Computed values

* Ta2Ni5 (space group Ibam), (100) surface: DFT (r2SCAN) (remark: on (100), C next to Ta, H to Ni and Ta) dissociative adsorption barrier of gas-phase CH4 (r2SCAN) 0.505 eV, r²SCAN barrier height ΔE‡ for dissociating adsorbed CH4 0.60 eV, r2SCAN saddle-point energy for CH4 dissociation 0.51 eV